DFT results

Compound  Space group  Functional  Mean atomic volume [Å^3/atom]
CaNbNO2  I4cm  r²SCAN  12.4